When Co2IrRu (space group C2/m, no. 12) (+0.8% uniaxial strain along [010]) is calculated with GGA-PBE (remark: doubtful), the net magnetic moment is 0.64 μB/atom.